DFT results

C10H10N4O8U [P-1]; r²SCAN + SOC; spin splitting ΔEVB: 0.00 meV; linear spin-splitting coefficient for holes: 0.00 eV Å; spin splitting of the conduction band: 0.00 meV; conduction-band spin-splitting coefficient α: 0.00 eV Å
rhombohedral Br8 Hg1 K3 Tl3 [No. 166]; r²SCAN + SOC; spin splitting ΔEVB: 0.00 meV; linear spin-splitting coefficient for holes: 0.00 eV Å; spin splitting of the conduction band: 0.00 meV; conduction-band spin-splitting coefficient α: 0.00 eV Å
monoclinic Ba1 Ge1 Mg3 N4 [No. 8]; r²SCAN + SOC; spin splitting ΔEVB: 0.00 meV; linear spin-splitting coefficient for holes: 0.08 eV Å; spin splitting of the conduction band: 0.00 meV; conduction-band spin-splitting coefficient α: 0.06 eV Å
CsLu2CuS4 [Cmcm]; r²SCAN + SOC; spin splitting ΔEVB: 0.00 meV; linear spin-splitting coefficient for holes: 0.00 eV Å; spin splitting of the conduction band: 0.00 meV; conduction-band spin-splitting coefficient α: 0.00 eV Å
Na4MgSi2Te6 [C2]; r²SCAN + SOC; spin splitting ΔEVB: 25 meV; linear spin-splitting coefficient for holes: 0.39 eV Å; spin splitting of the conduction band: 24 meV
Cs3RbAu2As2 [Pm]; r²SCAN + SOC; spin splitting ΔEVB: 0.00 meV; linear spin-splitting coefficient for holes: 0.08 eV Å; spin splitting of the conduction band: 0.00 meV; conduction-band spin-splitting coefficient α: 0.13 eV Å
triclinic NaZn2(SO3)2(OH)·H2O [No. 2]; r²SCAN + SOC; spin splitting ΔEVB: 0.00 meV; linear spin-splitting coefficient for holes: 0.00 eV Å; spin splitting of the conduction band: 0.00 meV; conduction-band spin-splitting coefficient α: 0.00 eV Å
C14H16O3S [P-1]; r²SCAN + SOC; spin splitting ΔEVB: 0.00 meV; linear spin-splitting coefficient for holes: 0.00 eV Å; spin splitting of the conduction band: 0.00 meV; conduction-band spin-splitting coefficient α: 0.00 eV Å
Sr4CeTh3P8 [R-3m]; r²SCAN + SOC; spin splitting ΔEVB: 0.00 meV; linear spin-splitting coefficient for holes: 0.00 eV Å; spin splitting of the conduction band: 0.00 meV; conduction-band spin-splitting coefficient α: 0.00 eV Å
trigonal Al1 La1 O8 V2 [No. 164]; r²SCAN + SOC; spin splitting ΔEVB: 0.00 meV; linear spin-splitting coefficient for holes: 0.00 eV Å; spin splitting of the conduction band: 0.00 meV; conduction-band spin-splitting coefficient α: 0.00 eV Å
triclinic C22H28N6O8Zn [No. 2]; r²SCAN + SOC; spin splitting ΔEVB: 0.00 meV; linear spin-splitting coefficient for holes: 0.00 eV Å; spin splitting of the conduction band: 0.00 meV; conduction-band spin-splitting coefficient α: 0.00 eV Å
monoclinic Ba6 Bi3 Sb1 [No. 14]; r²SCAN + SOC; spin splitting ΔEVB: 0.00 meV; linear spin-splitting coefficient for holes: 0.00 eV Å; spin splitting of the conduction band: 0.00 meV; conduction-band spin-splitting coefficient α: 0.00 eV Å
trigonal I1 Ir1 O6 Sr1 [No. 149]; r²SCAN + SOC; spin splitting ΔEVB: 660 meV; spin splitting of the conduction band: 29 meV; conduction-band spin-splitting coefficient α: 0.25 eV Å
Rb2LiVO4 [Cmc21]; r²SCAN + SOC; spin splitting ΔEVB: 0.00 meV; spin splitting of the conduction band: 0.00 meV
Cd(XeF2)(BF4)2 [P21/c]; r²SCAN + SOC; spin splitting ΔEVB: 0.00 meV; linear spin-splitting coefficient for holes: 0.00 eV Å; spin splitting of the conduction band: 0.00 meV; conduction-band spin-splitting coefficient α: 0.00 eV Å
orthorhombic B1 La3 N2 O3 [No. 62]; r²SCAN + SOC; spin splitting ΔEVB: 0.00 meV; linear spin-splitting coefficient for holes: 0.00 eV Å; spin splitting of the conduction band: 0.00 meV; conduction-band spin-splitting coefficient α: 0.00 eV Å
monoclinic Al2 P3 Rb3 [No. 11]; r²SCAN + SOC; spin splitting ΔEVB: 0.00 meV; linear spin-splitting coefficient for holes: 0.00 eV Å; spin splitting of the conduction band: 0.00 meV; conduction-band spin-splitting coefficient α: 0.00 eV Å
triclinic C7H5NOS [No. 2]; r²SCAN + SOC; spin splitting ΔEVB: 0.00 meV; linear spin-splitting coefficient for holes: 0.00 eV Å; spin splitting of the conduction band: 0.00 meV; conduction-band spin-splitting coefficient α: 0.00 eV Å
cubic Br6 Fr2 In1 Tl1 [No. 225]; r²SCAN + SOC; spin splitting ΔEVB: 0.00 meV; linear spin-splitting coefficient for holes: 0.00 eV Å; spin splitting of the conduction band: 0.00 meV; conduction-band spin-splitting coefficient α: 0.00 eV Å
Pb2HgCl4 [C2/m]; r²SCAN + SOC; spin splitting ΔEVB: 0.00 meV; linear spin-splitting coefficient for holes: 0.00 eV Å; spin splitting of the conduction band: 0.00 meV; conduction-band spin-splitting coefficient α: 0.00 eV Å
monoclinic CHN5O2 [No. 4]; r²SCAN + SOC; spin splitting ΔEVB: 2 meV; spin splitting of the conduction band: 0.00 meV
monoclinic O8 Pd3 Zn2 [No. 12]; r²SCAN + SOC; spin splitting ΔEVB: 0.00 meV; linear spin-splitting coefficient for holes: 0.00 eV Å; spin splitting of the conduction band: 0.00 meV; conduction-band spin-splitting coefficient α: 0.00 eV Å
C12H20N2O5 [P-1]; r²SCAN + SOC; spin splitting ΔEVB: 0.00 meV; linear spin-splitting coefficient for holes: 0.00 eV Å; spin splitting of the conduction band: 0.00 meV; conduction-band spin-splitting coefficient α: 0.00 eV Å
monoclinic Cs1 Ga1 S4 Sn1 [No. 11]; r²SCAN + SOC; spin splitting ΔEVB: 0.00 meV; linear spin-splitting coefficient for holes: 0.00 eV Å; spin splitting of the conduction band: 0.00 meV; conduction-band spin-splitting coefficient α: 0.00 eV Å